{"formula": "H_i point defect near the interface of a-Al₂O₃ on a-SiO₂", "case": "distance to interface 2 = 0.3 Å, in a-SiO₂, CN(O) = 1 at q = +1, CN(Al) = 1 at q = -1", "xc": "HSE06 hybrid DFT", "remark": "one site in one model; a metastable level; a lower state of another sort isn't counted; the H stays a proton, with its electrons on the stack's own atoms; its depth differs with its charge; this method missed its lab check", "transition level above valence band of amorphous Al2O3 (+1/0) [eV]": 5.22, "transition level below conduction band of amorphous Al2O3 (+1/0) [eV]": 0.22, "transition level above valence band of amorphous SiO2 (+1/0) [eV]": 5.70, "transition level below conduction band of amorphous SiO2 (+1/0) [eV]": 1.77, "transition level above valence band of amorphous Al2O3 (0/-1) [eV]": 2.49, "transition level below conduction band of amorphous Al2O3 (0/-1) [eV]": 2.95}
{"formula": "O vacancy in the vicinity of the a-InGa₃Zn₂O₈/a-Al₂O₃ interface", "case": "within a-Al₂O₃, 1.9 Å beyond interface 2, first shell of 2 Al", "xc": "HSE06 hybrid DFT", "remark": "one site in one model; one charge is only metastable; not converged with the cell's size; a lower structure may be missing; this method missed its lab check", "transition level above valence band of amorphous Al2O3 (+2/0) [eV]": 3.54, "transition level below conduction band of amorphous Al2O3 (+2/0) [eV]": 1.90}
{"formula": "O vacancy near the interface of Al₂O₃ on cation-terminated In₀.₅Ga₀.₅As(001)", "case": "3.3 Å into the amorphous Al2O3 from interface 2, the lower cation-terminated (001) face of In0.5Ga0.5As against Al2O3, at a site bonded to 3 Al", "xc": "HSE06 hybrid DFT", "remark": "one site in one model; one charge is only metastable; a nearby site is lower; a lower state of another sort isn't counted; a lower structure may be missing; this method missed its lab check", "transition level above valence band of amorphous Al2O3 (+2/0) [eV]": 3.19, "transition level below conduction band of amorphous Al2O3 (+2/0) [eV]": 2.25}